Relaxed structures from a DFT study of O on P's site at the intrinsic stacking fault on (111) in AlP (F-43m)

They can include metastable forms, forms that only their symmetry keeps from distorting, and reference structures, such as a clean host or a free molecule. Many lattices were held, and may come from another functional. Learned potentials proposed many of the starting structures, and made any amorphous part.

A periodic cell with the fault and a point defect at one site (96 Al, 1 O and 95 P atoms, charge +1), relaxed in r2SCAN:
192
Lattice="11.6084 -6.7021 0 0 13.4042 0 0 0 25.2968" pbc="T T T"
P 9.675 -3.351 2.359
P 5.802 -3.348 2.364
P -0.001 0.001 2.36
P 3.868 0.002 2.358
P 7.736 0.002 2.364
P 1.935 3.353 2.359
P 5.803 3.356 2.354
P 9.668 3.352 2.362
P -0.001 6.706 2.361
P 3.866 6.709 2.362
P 7.736 6.703 2.36
P 1.931 10.054 2.354
Al 7.738 -4.467 3.15
Al 1.933 -1.116 3.149
Al 9.673 -1.115 3.15
Al 3.869 2.237 3.149
Al 5.799 -1.113 3.154
Al 0 2.236 3.151
Al 7.731 2.236 3.156
Al 11.605 2.24 3.151
Al 1.933 5.588 3.15
Al 5.799 5.588 3.151
Al 9.671 5.587 3.15
Al 3.865 8.944 3.156
P 7.732 -4.464 5.524
P 11.602 -4.463 5.526
P 1.926 -1.109 5.527
P 5.792 -1.109 5.529
P 9.669 -1.112 5.525
P 3.86 2.24 5.527
P 7.717 2.235 5.533
P 11.597 2.248 5.527
P 1.927 5.594 5.525
P 5.788 5.59 5.527
P 9.663 5.59 5.525
P 3.859 8.957 5.533
Al 9.668 -5.582 6.314
Al 3.859 -2.212 6.335
Al 7.729 -2.227 6.303
Al 11.604 -2.229 6.314
Al 1.927 1.124 6.314
Al 5.781 1.118 6.335
Al 9.661 1.126 6.306
Al 3.853 4.472 6.322
Al 7.725 4.474 6.307
Al 11.598 4.483 6.322
Al 1.924 7.83 6.308
Al 5.791 7.828 6.306
P 9.665 -5.58 8.693
P 3.851 -2.194 8.723
P 7.719 -2.222 8.675
P 11.601 -2.229 8.694
P 1.915 1.129 8.696
P 5.761 1.114 8.723
P 9.654 1.131 8.68
P 3.841 4.466 8.704
P 7.721 4.477 8.681
P 11.597 4.495 8.704
P 1.919 7.831 8.681
P 5.783 7.831 8.68
Al 11.605 -6.675 9.514
Al 5.787 -3.338 9.47
Al 9.653 -3.338 9.46
Al 7.72 0.01 9.47
Al 11.59 0.012 9.464
Al 1.91 3.341 9.515
Al 5.79 3.359 9.477
Al 9.66 3.366 9.471
Al 3.851 6.707 9.472
Al 7.72 6.713 9.463
Al 1.921 10.063 9.477
Al 3.812 0.034 9.572
P 9.647 -3.336 11.834
P 11.585 0.021 11.842
P 7.709 6.712 11.842
P 11.596 -6.667 11.921
P 5.785 -3.335 11.853
P 7.715 0.009 11.852
P 1.898 3.342 11.922
P 5.792 3.355 11.858
P 9.663 3.371 11.854
P 3.847 6.701 11.854
P 1.925 10.062 11.858
P 3.741 0.074 12.012
Al 3.855 -2.211 12.625
Al 7.722 -2.224 12.635
Al 11.565 -2.206 12.63
Al 5.776 1.117 12.625
Al 9.656 1.136 12.634
Al 3.856 4.466 12.643
Al 7.726 4.481 12.637
Al 11.603 4.48 12.643
Al 1.917 7.824 12.637
Al 5.778 7.825 12.634
Al 9.627 7.842 12.63
Al 1.788 1.2 12.946
O 1.488 1.375 14.836
P 9.677 -5.555 15.001
P 11.582 -2.253 15.001
P 7.716 -2.222 15.017
P 5.856 1.146 15.011
P 9.718 1.158 15.013
P 3.789 4.337 15.012
P 7.743 4.465 15.015
P 1.938 7.815 15.015
P 5.791 7.757 15.013
P 3.87 11.109 15.011
P 0.073 11.304 15.012
Al 0.156 0.234 15.631
Al 1.809 3.1 15.632
Al 9.644 -3.335 15.807
Al 7.807 0.012 15.817
Al 5.799 3.375 15.83
Al 9.725 3.418 15.797
Al 3.836 6.623 15.797
Al 0.017 6.687 15.806
Al 7.761 6.693 15.806
Al 1.91 10.044 15.83
Al 5.826 9.986 15.817
Al 4.325 -0.264 15.984
P 0.079 0.043 18.037
P 1.936 3.26 18.038
P 9.685 -3.359 18.174
P 3.893 -0.015 18.223
P 7.764 -0.002 18.18
P 5.827 3.349 18.183
P 9.709 3.355 18.159
P 0.015 6.679 18.168
P 3.883 6.668 18.159
P 7.766 6.698 18.167
P 1.947 10.033 18.183
P 5.817 10.03 18.18
Al 1.947 5.518 18.898
Al 9.738 5.607 18.897
Al 7.761 -4.48 18.976
Al 5.859 -1.15 19
Al 9.694 -1.132 18.977
Al 0.019 2.222 18.956
Al 7.771 2.239 18.966
Al 3.882 2.253 18.951
Al 5.83 5.584 18.97
Al 0.013 8.913 18.97
Al 3.88 8.904 18.966
Al 1.924 12.266 18.951
P 1.943 -1.12 21.316
P 9.687 -1.124 21.34
P 0.013 2.226 21.32
P 3.876 2.227 21.316
P 7.758 2.234 21.329
P 1.947 5.549 21.281
P 5.821 5.581 21.332
P 9.711 5.592 21.281
P 0.011 8.923 21.333
P 3.879 8.919 21.329
P 7.751 8.928 21.34
P 5.819 -1.127 21.352
Al 9.69 -5.594 22.119
Al 7.758 -2.245 22.139
Al 1.943 1.112 22.121
Al 5.818 1.12 22.119
Al 9.685 1.11 22.132
Al 0.016 4.458 22.119
Al 3.881 4.461 22.117
Al 7.771 4.475 22.104
Al 1.944 7.787 22.104
Al 5.816 7.812 22.132
Al 0.011 11.163 22.117
Al 3.872 11.156 22.12
P 9.682 -5.59 24.489
P 7.745 -2.237 24.503
P 1.941 1.114 24.489
P 5.81 1.118 24.488
P 9.679 1.115 24.499
P 0.009 4.464 24.489
P 3.875 4.466 24.487
P 7.753 4.471 24.477
P 1.939 7.806 24.478
P 5.809 7.817 24.498
P 0.005 11.167 24.487
P 3.872 11.166 24.488
Al 5.807 -3.353 25.289
Al 9.683 -3.356 25.285
Al 0.007 -0.004 25.285
Al 3.874 -0.002 25.282
Al 7.743 0 25.289
Al 1.942 3.348 25.284
Al 5.815 3.354 25.276
Al 9.678 3.351 25.286
Al 0.006 6.697 25.286
Al 3.873 6.699 25.286
Al 7.746 6.701 25.285
Al 1.938 10.044 25.276

A periodic cell with the fault and a point defect at one site (96 Al, 1 O and 95 P atoms, charge +1), relaxed in r2SCAN:
192
Lattice="11.6084 -6.7021 0 0 13.4042 0 0 0 25.2968" pbc="T T T"
P 9.66 -3.343 2.349
P 3.875 -0.002 2.343
P 1.935 3.357 2.343
P 11.604 6.7 2.344
P 1.935 10.037 2.349
P 5.808 -3.354 2.358
P 7.744 -0.001 2.357
P 9.67 3.348 2.357
P 5.819 3.359 2.35
P -0.001 6.707 2.358
P 3.871 6.707 2.357
P 7.735 6.701 2.357
Al 11.596 -4.46 3.087
Al 5.811 -1.121 3.135
Al 3.883 2.242 3.087
Al 1.935 5.593 3.135
Al 9.667 5.582 3.135
Al 1.935 12.273 3.087
Al 9.68 -1.113 3.151
Al 7.74 2.227 3.151
Al 11.603 2.237 3.151
Al 5.799 5.59 3.151
Al 3.876 8.939 3.151
Al 7.739 8.929 3.151
P 11.573 -4.447 5.489
P 5.813 -1.122 5.508
P 9.684 -1.119 5.53
P 7.731 2.226 5.53
P 11.606 2.245 5.53
P 3.906 2.255 5.489
P 1.935 5.596 5.509
P 5.794 5.582 5.53
P 9.665 5.58 5.509
P 3.873 8.947 5.53
P 7.747 8.929 5.53
P 1.935 12.246 5.489
Al 1.935 1.117 5.789
Al 3.893 -2.226 6.322
Al 7.746 -2.238 6.31
Al 5.809 1.093 6.323
Al 9.674 1.117 6.324
Al 0.019 4.485 6.322
Al 3.851 4.484 6.323
Al 7.732 4.464 6.31
Al 11.585 4.476 6.322
Al 1.935 7.828 6.31
Al 5.805 7.819 6.324
Al 9.669 7.795 6.322
P 9.816 -5.582 8.686
P 7.722 -2.224 8.673
P 3.796 -2.112 8.686
P 5.662 1.12 8.686
P 9.674 1.117 8.691
P 0.069 4.343 8.686
P 3.801 4.344 8.686
P 7.756 4.478 8.673
P 1.935 7.8 8.673
P 5.804 7.819 8.691
P 0.074 11.293 8.686
O 1.935 1.117 9.173
Al 5.756 -3.303 9.47
Al 9.667 -3.347 9.463
Al 7.673 0.018 9.47
Al 0.282 0.163 9.503
Al 3.588 0.163 9.503
Al 1.935 3.026 9.503
Al 5.811 3.355 9.463
Al 9.722 3.399 9.47
Al 0.017 6.636 9.47
Al 3.852 6.636 9.47
Al 7.805 6.72 9.47
Al 1.935 10.045 9.463
P 5.79 -3.343 11.838
P 9.665 -3.346 11.835
P 7.725 0.008 11.837
P 5.813 3.356 11.835
P 9.687 3.359 11.837
P 0 6.686 11.838
P 3.869 6.686 11.837
P 7.753 6.71 11.838
P 1.935 10.043 11.835
P 0.036 0.021 11.851
P 3.833 0.021 11.852
P 1.934 3.309 11.852
Al 9.684 -5.577 12.633
Al 7.729 -2.228 12.634
Al 11.606 -2.247 12.634
Al 5.793 1.125 12.633
Al 9.674 1.117 12.625
Al 3.871 4.455 12.633
Al 7.749 4.474 12.634
Al 1.935 7.808 12.634
Al 5.804 7.819 12.625
Al 0.012 11.175 12.633
Al 3.857 11.175 12.634
Al 1.934 1.117 12.737
P 9.679 -5.586 15.007
P 3.869 -2.229 15.007
P 7.739 -2.234 15.006
P 5.8 1.116 15.007
P 9.674 1.117 15.001
P 0.004 4.465 15.007
P 3.866 4.465 15.007
P 7.739 4.468 15.007
P 1.935 7.819 15.006
P 5.804 7.819 15.001
P 0.001 11.175 15.007
P 1.935 1.117 15.082
Al 5.804 -3.351 15.795
Al 9.675 -3.352 15.797
Al 3.879 -0.005 15.823
Al 7.739 0.001 15.795
Al 1.935 3.362 15.823
Al 5.803 3.35 15.798
Al 9.675 3.351 15.794
Al 0 6.702 15.795
Al 3.87 6.702 15.794
Al 7.739 6.703 15.795
Al 11.6 6.697 15.823
Al 1.935 10.055 15.797
P 5.805 -3.351 18.165
P 9.674 -3.351 18.166
P 3.874 -0.002 18.185
P 7.74 0 18.164
P 1.935 3.357 18.185
P 5.805 3.351 18.166
P 9.674 3.351 18.164
P 0 6.703 18.165
P 3.87 6.703 18.164
P 7.739 6.702 18.164
P 11.604 6.7 18.185
P 1.935 10.053 18.166
Al 7.739 -4.468 18.954
Al 11.606 -4.466 18.962
Al 5.81 -1.12 18.961
Al 9.674 -1.116 18.954
Al 3.872 2.236 18.962
Al 7.74 2.234 18.954
Al 1.935 5.592 18.961
Al 5.804 5.586 18.954
Al 9.668 5.582 18.961
Al 0 8.937 18.954
Al 3.87 8.936 18.954
Al 1.935 12.284 18.962
P 7.739 -4.468 21.327
P 11.607 -4.467 21.333
P 5.807 -1.118 21.332
P 9.674 -1.116 21.327
P 3.872 2.236 21.333
P 7.74 2.234 21.327
P 1.935 5.589 21.332
P 5.805 5.586 21.327
P 9.671 5.584 21.332
P 0 8.936 21.326
P 3.87 8.936 21.327
P 1.935 12.285 21.333
Al 3.871 -2.235 22.114
Al 7.741 -2.235 22.115
Al 1.935 1.117 22.112
Al 5.807 1.117 22.114
Al 9.674 1.117 22.113
Al 0 4.471 22.114
Al 3.87 4.471 22.114
Al 7.738 4.467 22.115
Al 11.607 4.466 22.114
Al 1.935 7.822 22.115
Al 5.805 7.819 22.113
Al 9.672 7.819 22.114
P 7.738 -2.233 24.489
P 11.607 -2.23 24.489
P 1.935 1.117 24.487
P 5.808 1.118 24.49
P 9.674 1.117 24.489
P 3.872 4.471 24.49
P 7.741 4.469 24.489
P 11.607 4.465 24.489
P 1.935 7.818 24.489
P 5.805 7.82 24.489
P 9.67 7.82 24.489
P 3.872 11.167 24.489
Al 5.807 -3.353 25.276
Al 9.672 -3.349 25.268
Al 3.872 -0.001 25.261
Al 7.743 0 25.276
Al 9.672 3.349 25.276
Al 1.935 3.354 25.261
Al 5.808 3.353 25.268
Al -0.001 6.705 25.276
Al 3.871 6.705 25.276
Al 7.736 6.702 25.276
Al 11.607 6.701 25.262
Al 1.935 10.051 25.268

A periodic cell with the fault and a point defect at one site (96 Al, 1 O and 95 P atoms, charge +1), relaxed in r2SCAN:
192
Lattice="11.6084 -6.7021 0 0 13.4042 0 0 0 25.2968" pbc="T T T"
Al 9.7 -3.35 0.015
Al 0.015 0.012 0
Al 1.946 10.08 0.016
P 9.724 -3.358 2.404
P 5.827 -3.342 2.36
P 0.021 0.015 2.384
P 3.884 0.012 2.378
P 7.76 0.005 2.359
P 1.951 3.361 2.377
P 5.812 3.357 2.374
P 9.69 3.362 2.352
P 0.018 6.72 2.36
P 3.883 6.721 2.359
P 7.755 6.714 2.352
P 1.952 10.103 2.404
Al 7.763 -4.459 3.144
Al 5.824 -1.108 3.145
Al 9.698 -1.109 3.146
Al 7.759 2.243 3.135
Al 1.951 5.601 3.145
Al 5.82 5.601 3.135
Al 9.687 5.595 3.132
Al 0.018 8.955 3.145
Al 3.886 8.956 3.146
Al 1.953 -1.06 3.222
Al 0.057 2.225 3.222
Al 3.875 2.239 3.166
P 7.769 -4.458 5.521
P 5.818 -1.106 5.519
P 9.699 -1.111 5.52
P 7.774 2.246 5.509
P 1.95 5.594 5.519
P 5.831 5.612 5.509
P 9.685 5.593 5.507
P 0.023 8.959 5.521
P 3.886 8.957 5.52
P 1.957 -1.012 5.643
P 0.101 2.204 5.643
P 3.895 2.251 5.553
Al 9.704 -5.586 6.283
Al 3.877 -2.218 6.31
Al 7.756 -2.221 6.295
Al 5.844 1.136 6.287
Al 9.699 1.123 6.301
Al 0.016 4.47 6.31
Al 3.905 4.497 6.287
Al 7.752 4.477 6.293
Al 1.954 7.83 6.295
Al 5.821 7.841 6.301
Al 0.013 11.199 6.282
Al 2.066 1.194 6.613
O 2.358 1.363 8.514
P 7.735 -2.243 8.666
P 3.801 -2.103 8.673
P 5.788 1.137 8.651
P 9.681 1.055 8.673
P 0.078 4.345 8.673
P 3.877 4.446 8.65
P 11.596 4.418 8.662
P 7.754 4.478 8.667
P 1.924 7.822 8.666
P 9.622 7.835 8.662
P 5.753 7.859 8.673
Al 3.702 0.23 9.307
Al 2.049 3.093 9.307
Al 5.822 3.363 9.449
Al 5.756 -3.284 9.468
Al 9.678 -3.339 9.486
Al 7.709 -0.018 9.467
Al 9.645 3.285 9.478
Al 0.033 6.629 9.468
Al 3.838 6.687 9.467
Al 7.666 6.711 9.478
Al 1.947 10.053 9.486
Al 11.157 6.443 9.659
P 3.799 0.035 11.715
P 1.928 3.276 11.715
P 9.65 -3.358 11.847
P 7.704 -0.008 11.835
P 11.595 -0.025 11.836
P 5.798 3.349 11.82
P 9.652 3.33 11.847
P 3.844 6.678 11.835
P 7.708 6.696 11.847
P 1.916 10.04 11.848
P 5.774 10.056 11.836
P 11.575 6.685 11.905
Al 3.841 -2.204 12.594
Al 7.71 -2.235 12.64
Al 5.755 1.114 12.595
Al 9.65 1.089 12.638
Al 0.009 4.431 12.594
Al 3.841 4.429 12.595
Al 7.72 4.458 12.648
Al 1.918 7.798 12.64
Al 5.767 7.815 12.638
Al 1.938 1.121 12.653
Al 11.587 4.419 12.67
Al 9.619 7.828 12.67
P 3.854 -2.221 14.977
P 7.727 -2.241 15.009
P 1.913 1.108 15.014
P 5.777 1.106 14.977
P 9.659 1.104 15.009
P 0.002 4.452 14.977
P 3.845 4.454 14.977
P 7.722 4.461 15.016
P 11.59 4.457 15.03
P 1.921 7.816 15.009
P 5.783 7.817 15.009
P 9.652 7.812 15.03
Al 9.67 -3.348 15.797
Al 3.857 -0.004 15.805
Al 7.715 -0.005 15.792
Al 11.599 -0.015 15.793
Al 1.923 3.346 15.804
Al 5.779 3.339 15.785
Al 9.653 3.336 15.812
Al 3.851 6.688 15.793
Al 7.713 6.695 15.812
Al 11.589 6.694 15.816
Al 1.933 10.052 15.797
Al 5.784 10.056 15.793
P 9.671 -3.348 18.165
P 3.864 0 18.171
P 7.728 0.001 18.163
P 11.603 -0.004 18.163
P 5.794 3.348 18.157
P 9.666 3.349 18.176
P 1.929 3.351 18.171
P 3.862 6.697 18.163
P 7.73 6.702 18.176
P 11.602 6.702 18.179
P 1.934 10.054 18.165
P 5.795 10.055 18.163
Al 7.734 -4.464 18.958
Al 11.603 -4.465 18.965
Al 5.8 -1.118 18.966
Al 9.666 -1.114 18.959
Al 3.865 2.235 18.964
Al 7.728 2.233 18.96
Al 11.607 2.232 18.957
Al 1.929 5.586 18.966
Al 5.795 5.581 18.96
Al 9.666 5.584 18.969
Al 3.866 8.933 18.959
Al 1.932 12.286 18.966
P 7.743 -4.463 21.33
P 1.939 -1.112 21.336
P 5.81 -1.116 21.339
P 9.676 -1.112 21.331
P 0.003 2.24 21.336
P 3.872 2.239 21.335
P 7.737 2.237 21.331
P 1.936 5.594 21.339
P 5.803 5.587 21.331
P 9.675 5.59 21.34
P 0.004 8.943 21.33
P 3.872 8.941 21.331
Al 9.678 -5.578 22.127
Al 3.873 -2.23 22.127
Al 7.748 -2.232 22.131
Al 1.938 1.122 22.126
Al 5.806 1.12 22.127
Al 9.676 1.123 22.117
Al 0.002 4.474 22.127
Al 3.87 4.473 22.127
Al 7.738 4.471 22.123
Al 1.938 7.831 22.131
Al 5.808 7.823 22.118
Al 0.005 11.176 22.127
P 9.689 -5.577 24.503
P 3.882 -2.225 24.503
P 7.763 -2.234 24.509
P 1.945 1.126 24.501
P 5.812 1.122 24.503
P 9.684 1.125 24.49
P 0.011 4.478 24.503
P 3.876 4.476 24.502
P 7.743 4.473 24.496
P 1.945 7.845 24.509
P 5.814 7.828 24.491
P 0.012 11.184 24.503
Al 5.82 -3.344 25.282
Al 3.877 0.008 25.293
Al 7.752 0.006 25.281
Al 1.943 3.358 25.293
Al 5.809 3.357 25.291
Al 9.683 3.36 25.275
Al 0.012 6.716 25.282
Al 3.878 6.715 25.281
Al 7.749 6.71 25.275

A periodic cell with the fault and a point defect at one site (96 Al, 1 O and 95 P atoms, charge +1), relaxed in r2SCAN:
192
Lattice="11.6084 -6.7021 0 0 13.4042 0 0 0 25.2968" pbc="T T T"
Al 11.599 -6.696 0
Al 9.666 -3.347 -0.002
Al 3.852 0.01 0.004
Al 1.924 3.356 0
Al 5.775 3.35 0.019
Al 1.921 10.078 0.019
P 11.591 -6.691 2.381
P 5.785 -3.341 2.355
P 9.664 -3.346 2.378
P 3.845 0.014 2.387
P 7.721 0.011 2.355
P 11.593 0.017 2.363
P 5.751 3.343 2.407
P 1.916 3.36 2.381
P 9.649 3.359 2.363
P 3.85 6.719 2.363
P 7.716 6.706 2.362
P 1.915 10.103 2.407
Al 5.789 -1.108 3.135
Al 9.656 -1.103 3.138
Al 7.713 2.242 3.148
Al 11.589 2.253 3.149
Al 1.917 5.601 3.149
Al 5.778 5.592 3.149
Al 9.651 5.592 3.148
Al 7.717 8.944 3.139
Al 3.849 8.954 3.148
Al 11.601 -4.464 3.17
Al 1.914 -1.061 3.226
Al 3.81 2.224 3.226
P 5.791 -1.109 5.51
P 9.645 -1.091 5.512
P 7.708 2.244 5.524
P 11.59 2.254 5.523
P 1.918 5.594 5.522
P 5.778 5.591 5.522
P 9.658 5.595 5.522
P 7.702 8.948 5.512
P 3.845 8.959 5.524
P 11.581 -4.453 5.557
P 1.91 -1.012 5.647
P 3.768 2.203 5.647
Al 3.855 -2.205 6.286
Al 7.724 -2.225 6.297
Al 11.572 -2.207 6.29
Al 5.773 1.116 6.286
Al 9.655 1.138 6.304
Al 3.852 4.47 6.313
Al 7.72 4.481 6.298
Al 11.599 4.483 6.313
Al 1.914 7.829 6.298
Al 5.776 7.825 6.304
Al 9.631 7.837 6.29
Al 1.803 1.194 6.615
O 1.51 1.362 8.517
P 9.689 -5.565 8.653
P 11.599 -2.257 8.653
P 7.722 -2.224 8.67
P 5.854 1.133 8.665
P 9.724 1.156 8.676
P 3.791 4.345 8.676
P 7.742 4.459 8.669
P 1.944 7.822 8.669
P 5.796 7.757 8.676
P 3.881 11.12 8.665
P 0.068 11.3 8.676
Al 0.166 0.229 9.309
Al 1.82 3.094 9.309
Al 9.654 -3.339 9.452
Al 7.811 0.01 9.482
Al 5.799 3.363 9.489
Al 9.721 3.418 9.472
Al 3.835 6.629 9.471
Al 0.031 6.687 9.47
Al 7.768 6.684 9.47
Al 5.832 9.987 9.482
Al 1.922 10.052 9.489
Al 4.319 -0.259 9.662
P 0.07 0.035 11.718
P 1.94 3.275 11.717
P 9.678 -3.353 11.824
P 9.704 3.354 11.839
P 0.025 6.678 11.838
P 3.883 6.676 11.839
P 7.773 6.695 11.838
P 3.902 -0.017 11.908
P 7.769 -0.006 11.851
P 5.826 3.344 11.851
P 1.953 10.039 11.851
P 5.825 10.032 11.851
Al 9.723 -5.588 12.598
Al 9.711 1.113 12.642
Al 0.027 4.429 12.598
Al 3.858 4.43 12.597
Al 7.767 4.467 12.643
Al 1.951 7.797 12.643
Al 5.827 7.791 12.641
Al 0.028 11.2 12.598
Al 7.757 -2.244 12.652
Al 1.931 1.121 12.657
Al 5.858 1.126 12.673
Al 3.89 11.121 12.673
P 9.7 -5.597 14.981
P 7.755 -2.242 15.02
P 1.955 1.106 15.018
P 5.824 1.11 15.034
P 9.694 1.113 15.013
P 0.024 4.453 14.98
P 3.867 4.451 14.98
P 7.75 4.46 15.012
P 1.948 7.815 15.012
P 5.818 7.805 15.012
P 0.014 11.183 14.981
P 3.887 11.158 15.033
Al 9.698 -3.364 15.788
Al 0.012 -0.005 15.808
Al 3.889 -0.01 15.819
Al 7.763 -0.008 15.816
Al 1.946 3.345 15.808
Al 5.807 3.353 15.801
Al 9.692 3.353 15.796
Al 0.017 6.687 15.796
Al 3.878 6.686 15.795
Al 7.762 6.696 15.795
Al 5.824 10.037 15.816
Al 1.936 10.051 15.8
P 5.81 -3.355 18.18
P 9.683 -3.356 18.16
P 0.004 -0.002 18.175
P 3.874 -0.002 18.183
P 7.746 -0.003 18.18
P 1.939 3.349 18.175
P 5.805 3.353 18.169
P 9.681 3.351 18.166
P 0.006 6.695 18.166
P 3.873 6.696 18.166
P 7.749 6.701 18.166
P 1.934 10.052 18.168
Al 7.749 -4.471 18.963
Al 5.81 -1.12 18.973
Al 9.682 -1.124 18.963
Al 0.003 2.233 18.967
Al 3.873 2.235 18.969
Al 7.743 2.237 18.961
Al 1.939 5.584 18.97
Al 5.81 5.587 18.962
Al 9.677 5.582 18.97
Al 0.002 8.931 18.962
Al 3.869 8.932 18.96
Al 1.936 12.284 18.969
P 7.739 -4.467 21.334
P 11.604 -4.466 21.339
P 1.928 -1.115 21.34
P 5.801 -1.115 21.344
P 9.673 -1.117 21.334
P 3.864 2.238 21.34
P 7.732 2.237 21.334
P 11.604 2.236 21.334
P 1.931 5.592 21.343
P 5.8 5.587 21.334
P 9.666 5.584 21.343
P 3.864 8.94 21.333
Al 9.67 -5.584 22.131
Al 3.862 -2.231 22.131
Al 7.738 -2.233 22.126
Al 11.606 -2.232 22.131
Al 1.93 1.12 22.13
Al 5.798 1.121 22.131
Al 9.668 1.119 22.12
Al 3.865 4.472 22.131
Al 7.728 4.468 22.134
Al 11.602 4.469 22.131
Al 1.93 7.829 22.134
Al 5.799 7.823 22.12
P 3.855 -2.223 24.507
P 7.733 -2.231 24.5
P 11.6 -2.228 24.506
P 1.922 1.124 24.505
P 5.787 1.124 24.507
P 9.662 1.123 24.493
P 3.855 4.476 24.507
P 7.712 4.466 24.512
P 11.594 4.476 24.507
P 1.923 7.842 24.512
P 5.792 7.826 24.493
P 9.664 7.822 24.506
Al 5.792 -3.344 25.279
Al 7.727 0.006 25.278
Al 11.597 0.011 25.285
Al 9.656 3.356 25.285
Al 3.856 6.714 25.285
Al 7.723 6.706 25.284

A periodic cell with the fault and a point defect at one site (96 Al, 1 O and 95 P atoms, charge +1), relaxed in r2SCAN:
192
Lattice="11.6084 -6.7021 0 0 13.4042 0 0 0 25.2968" pbc="T T T"
Al 0.001 -0.001 -0.002
P 5.803 -3.35 2.347
P 7.739 0 2.349
P 5.805 3.352 2.347
P 0 6.701 2.348
P 3.869 6.702 2.349
P 9.673 -3.348 2.355
P 0 0 2.364
P 3.872 -0.001 2.354
P 9.671 3.35 2.354
P 1.935 3.354 2.355
P 7.736 6.701 2.355
P 1.937 10.051 2.355
Al 7.738 -4.467 3.139
Al 1.937 -1.118 3.143
Al 5.806 -1.118 3.139
Al 9.673 -1.115 3.14
Al 0 2.237 3.143
Al 3.87 2.235 3.139
Al 7.737 2.233 3.139
Al 1.935 5.587 3.14
Al 5.802 5.584 3.14
Al 9.671 5.584 3.143
Al 0 8.935 3.139
Al 3.871 8.935 3.14
P 7.739 -4.468 5.514
P 1.935 -1.117 5.516
P 5.805 -1.116 5.511
P 9.672 -1.115 5.511
P -0.001 2.236 5.516
P 3.868 2.234 5.514
P 7.737 2.234 5.511
P 1.934 5.587 5.511
P 5.802 5.586 5.511
P 9.672 5.585 5.516
P -0.001 8.937 5.514
P 3.869 8.936 5.511
Al 9.674 -5.585 6.3
Al 3.872 -2.235 6.295
Al 7.738 -2.233 6.296
Al 1.933 1.117 6.3
Al 5.804 1.117 6.296
Al 9.672 1.117 6.296
Al -0.001 4.472 6.295
Al 3.869 4.47 6.296
Al 7.735 4.467 6.295
Al 1.935 7.819 6.296
Al 5.803 7.82 6.296
Al -0.001 11.172 6.3
P 9.673 -5.584 8.68
P 3.874 -2.237 8.668
P 7.735 -2.231 8.67
P 1.934 1.118 8.68
P 5.807 1.119 8.67
P 9.672 1.114 8.67
P -0.001 4.475 8.668
P 3.871 4.471 8.67
P 7.733 4.466 8.668
P 1.935 7.816 8.67
P 5.8 7.821 8.67
P -0.001 11.17 8.68
Al 5.807 -3.352 9.466
Al 9.672 -3.342 9.451
Al -0.001 0.001 9.463
Al 3.877 -0.003 9.451
Al 7.738 0.001 9.468
Al 5.8 3.35 9.466
Al 9.666 3.347 9.451
Al 1.935 3.36 9.451
Al -0.001 6.707 9.466
Al 3.869 6.703 9.468
Al 7.73 6.699 9.451
Al 1.941 10.049 9.451
P 9.673 -3.331 11.831
P 3.887 -0.01 11.831
P 9.657 3.341 11.831
P 1.935 3.371 11.831
P 7.722 6.693 11.831
P 1.952 10.043 11.831
P 5.811 -3.355 11.851
P 0 0 11.885
P 7.739 0 11.853
P 5.797 3.347 11.851
P 0 6.71 11.851
P 3.869 6.702 11.853
Al 9.631 -5.561 12.583
Al 3.877 -2.238 12.632
Al 7.739 -2.23 12.648
Al 1.977 1.141 12.583
Al 5.807 1.115 12.648
Al 9.67 1.115 12.648
Al 0 4.477 12.632
Al 3.869 4.472 12.648
Al 7.731 4.464 12.631
Al 1.938 7.817 12.648
Al 5.801 7.817 12.648
Al 0 11.121 12.583
P 9.622 -5.555 14.978
P 3.881 -2.241 15.011
P 7.751 -2.237 15.033
Al 0.001 0 15.048
P 1.989 1.147 14.978
P 5.797 1.108 15.033
P 9.671 1.128 15.033
P 0.001 4.48 15.011
P 3.859 4.465 15.033
P 7.729 4.462 15.011
P 1.939 7.83 15.033
P 5.813 7.81 15.033
P 0.001 11.109 14.978
Al 5.815 -3.357 15.813
Al 9.695 -3.335 15.825
Al 3.875 -0.026 15.824
Al 7.74 0 15.825
Al 5.796 3.345 15.813
Al 1.916 3.367 15.824
Al 9.65 3.36 15.825
Al 0.001 6.713 15.813
Al 3.87 6.702 15.825
Al 7.736 6.676 15.824
Al 1.96 10.062 15.825
P 9.746 -3.476 18.187
P 5.792 -3.344 18.177
P 3.728 0.001 18.187
P 7.741 -0.001 18.191
P 1.867 3.226 18.187
P 5.82 3.359 18.177
P 9.748 3.474 18.187
P 0.002 6.685 18.178
P 3.871 6.702 18.191
P 7.884 6.703 18.187
P 1.864 10.177 18.187
O 0.002 0 18.702
Al 7.738 -4.467 18.962
Al 9.692 -1.183 18.963
Al 5.741 -1.099 18.963
Al 1.65 -0.951 18.995
Al 0.002 1.903 18.995
Al 3.874 2.235 18.962
Al 7.79 2.281 18.963
Al 1.92 5.519 18.964
Al 5.871 5.603 18.963
Al 9.963 5.751 18.995
Al 0.002 8.932 18.962
Al 3.822 8.983 18.963
P 7.744 -4.47 21.331
P 1.904 -1.099 21.337
P 5.795 -1.11 21.325
P 9.674 -1.131 21.325
P 0.002 2.196 21.337
P 3.869 2.232 21.331
P 7.753 2.239 21.325
P 1.938 5.571 21.325
P 5.817 5.592 21.325
P 9.708 5.603 21.336
P 0.001 8.938 21.331
P 3.859 8.941 21.325
Al 3.858 -2.227 22.104
Al 7.732 -2.236 22.117
Al 5.809 1.124 22.117
Al 9.681 1.109 22.117
Al 0.002 4.452 22.104
Al 3.88 4.466 22.117
Al 7.754 4.475 22.104
Al 1.931 7.812 22.117
Al 5.803 7.826 22.117
Al 9.672 -5.584 22.16
Al 1.94 1.118 22.16
Al 0.002 11.165 22.16
P 9.672 -5.584 24.515
P 3.862 -2.23 24.476
P 7.736 -2.233 24.485
P 1.939 1.118 24.515
P 5.808 1.12 24.485
P 9.676 1.112 24.485
P 0.001 4.458 24.476
P 3.875 4.469 24.485
P 7.748 4.472 24.476
P 1.935 7.814 24.485
P 5.802 7.822 24.484
P 0.001 11.166 24.515
Al 5.799 -3.348 25.273
Al 9.672 -3.346 25.283
Al 3.877 -0.001 25.283
Al 7.74 -0.001 25.277
Al 9.671 3.345 25.283
Al 1.939 3.357 25.283
Al 5.811 3.354 25.273
Al 0.001 6.694 25.273
Al 3.871 6.702 25.277
Al 7.733 6.701 25.283
Al 1.94 10.047 25.283
